Calculated properties

A vacancy of O next to a vacancy of O in monoclinic HfO2 in P21/c (charge -3, spin 1/2, on the O site with 4 Hf at a mean 2.20 Å and the O site with 4 Hf at a mean 2.20 Å, about Ci symmetry, nucleus: Hf with 6 O at 2.07 to 2.28 Å, with the most spin, mean of 2 alike) was studied in HSE06, where its N↑ − N↓ in the atom's Voronoi cell equals 0.147 electrons, its atomic s spin population ρs (PAW sphere) equals 0.001 electrons, its p contribution to the site's PAW-sphere spin magnetisation equals 0.002 electrons and its d-projected spin magnetization within the atom's PAW sphere equals 0.106 electrons.
the vapor-phase elimination of atomic O from AsOCl to give AsCl was studied in CCSD(T)//ωB97X-D3(BJ) (remark: not checked against measurements), where its bond dissociation energy (BDE) at 0 K equals 5.24 eV.
An O atom (bonded to 1 In and 2 Zn; 3.35 Å from the defect) at an O vacancy holding one H (charge +1; as H on metal; the missing O was bonded to 3 In; nearest metals In at 2.1 Å, In at 2.2 Å, In at 2.4 Å, In at 3.1 Å and In at 3.2 Å) in amorphous In-Ga-Zn oxide (In:Ga:Zn = 4:2:3) was studied in HSE06 on r²SCAN geometries (remark: such values missed their lab check; a learned potential made the glass), where its NQCC C_Q for ¹⁷O equals 5.97 MHz.
Within B3LYP-D4/C-PCM, the second transition state in the aqueous cleavage of the Si-H bond of Si(OSiH3)(SiH3)(OH)-H (a cluster model of silicon with oxygen) by F⁻ (3 further explicit waters, etchant at 1 mol/L, associative path; at this point: Si-H breaks and 2 H transfers) is found to have a length of the Si–H bond to the leaving group of 2.239 Å and a magnitude of the imaginary vibrational frequency of 1226 cm-1.